First-principles data

We ran r²SCAN on Ni3CdInS2 (R-3m, no. 166) and found that its atomization energy per atom is 3.78 eV/atom and its Fermi-level density of states is 0.462 per eV per atom.
When Li4Ba2Cu5 (R-3m) is calculated with r²SCAN, the atomization energy per atom is 2.69 eV/atom.
We ran r²SCAN on Cu3MgS8 (C2/m, no. 12) and found that its atomization energy per atom is 3.46 eV/atom and its Fermi-level density of states is 0.402 per eV per atom.
We ran r²SCAN on LaBiNb2O8 (C2, no. 5) and found that its atomization energy per atom is 6.28 eV/atom.